Computed values

According to hybrid DFT (HSE06), a Si dangling bond (backed by three N) with P in place of the Si near the interface of SiO2 on Si3N4 (model 2) (2.3 Å into the amorphous Si3N4 from interface 1) (remark: one site in one model; the glass itself may hold the carrier; this method missed its lab check) has a +1/0 CTL referenced to the VBM of amorphous Si3N4 of 0.11 eV.